Simulation summary

| formula | system | functional | remark | WF shift vs. uncoated substrate [eV] |
|---|---|---|---|---|
| bare Co(0001) | ordered monolayer of the phosphonic acid C7H9O3P (R-PO(OH)2 → RPO3H* + ½ H2, R = benzyl), 3.17 molecules per nm², 1 per cell | BEEF-vdW on rev-vdW-DF2 geometries | this kind of calculation missed its lab check; such changes were mostly too negative | -1.62 |